Formula & Space group & System & Functional & Remark & Result \\
\hline
PbTe & P6₃/mmc & +1.6% [11-20] uniaxial strain & PBEsol & doubtful: the smearing may have much effect on the result & softest optical mode frequency at q = 0 (negative if unstable) 33.66 1/cm \\
PbGeSn₂S₃Se & Pm & - & PBEsol & - & mean atomic volume 24 A^3/atom \\
CsInW₂O₈ & P-3m1 & biaxial ε_∥ = -2%, (10-10) plane & PBEsol & - & mean atomic volume 20 A^3/atom \\
CrFe₄Cu & F-43m & - & PET-OMat-S (machine-learned potential) & - & E_f 0.2 eV/atom \\
Pt₂Cu₅Ni & I4/mmm & biaxial ε_∥ = +1%, (100) plane & PBEsol & doubtful: the average over energy may be far from the value at the Fermi level itself, and can even change the other way & DOS within ~0.2 eV of E_F 0.772 states/eV per atom \\
SrH₂PbO₂BrCl & Cm & - & r2SCAN & - & static dielectric constant 12 \\
KHgF & P4/nmm & - & PBEsol & - & mean atomic volume 23 A^3/atom \\
PdNi₂Ge₄ & R-3m & under biaxial strain of +4.5% in the (0001) plane, other dimensions fixed & r2SCAN & without LO-TO splitting & maximum zone-center phonon frequency (no LO-TO splitting) 240 1/cm \\
Mn₂HgSeTe₂ & Cm & - & HSE06 & not the ground state & calculated electronic band gap 1.0 eV \\
Hf₂CuNi & Amm2 & - & SevenNet-0 (machine-learned potential) & - & softest optical mode frequency at q = 0 (negative if unstable) 61.14 1/cm \\
Hg₂Te₂Se₃S & Cm & biaxial ε_∥ = -0.75%, (001) plane & r²SCAN+D3(BJ) & - & longest Se–X distance (X = first-shell neighbor) 2.799 angstrom; ε_zz (z normal to the (001) plane) 0.364 % \\
CuHg₂BSe₂S₂ & Pmn2₁ & - & r2SCAN & - & softest optical mode frequency at q = 0 (negative if unstable) 20.01 1/cm \\
Sc₃AlN₄ & I4/mmm & under an applied pressure of 2.5 GPa & r2SCAN & without LO-TO splitting & maximum zone-center phonon frequency (no LO-TO splitting) 621 1/cm \\
C2GeSi9 & P3m1 & - & HSE06 & - & single-crystal elastic constant C33 299.6 GPa; single-crystal elastic constant C44 64.24 GPa; Voigt-Reuss-Hill Poisson ratio ν_VRH 0.220; empirical Vickers hardness estimate 11.54 GPa; polycrystalline longitudinal sound velocity 8.630 km s⁻¹; transverse elastic wave velocity in the polycrystal 5.172 km s⁻¹ \\
BaScAgSe3 & Cmcm & on the lattice of BaYAgSe3 & HSE06 & - & calculated electronic band gap 1.9 eV \\
InGaSb2 & P3m1 & - & PET-MAD-S 1.6 (machine-learned potential) & - & mean atomic volume 32 A^3/atom \\